Calculated properties

Within PBEsol (partly with r2SCAN force constants) + T-matrix and Boltzmann transport, the point defect Ni_{Hf} in monoclinic hafnium dioxide (1 × 10^20 defects per cm^3, each with charge -2 and 2 unpaired electrons, no scattering by free carriers, mean over crystal directions) (remark: the same calculation in r2SCAN missed its lab check on dopants that give free carriers; the defect's scattering is probably a little low; leaves out scattering by the defect's spin or reorientation; the host's anharmonic force constants fit less well than usual) is found to have a lattice thermal conductivity at 300 K (free paths limited by boundaries to 20 nm) of 4.66 W/(m K), a lattice thermal conductivity at 300 K (free paths limited by boundaries to 100 nm) of 6.92 W/(m K) and a lattice thermal conductivity at 300 K (free paths limited by boundaries to 1000 nm) of 9.49 W/(m K).